DFT results

crystal & symmetry & theory & formation energy from the elements [eV atom⁻¹] \\
\hline
Tb2AgZn & P4/mmm & r²SCAN & -0.37 \\